DFT results

## am-Al<sub>2</sub>O<sub>3</sub> with 7.2 F per nm² of surface, ligand transfer F* + AlH(CH3)2 → H* + AlF(CH3)2, which hands H to a top Al atom (originally bonded to 2 O and 2 F), 1.11 nm² cell
r²SCAN+rVV10 results
remark: one patch of a glass that a learned potential made; the surface is metastable, as it has a lower form
d_H-Al (new bond, product): 1.56 Å